Calculated properties

crystal  symmetry  method  CIELAB lightness L*  CIELAB a*  colour coordinate b*  chroma (C*_ab)
Ti5Nb2Mo5  C2/m  DFT-r2SCAN  80  2  2  3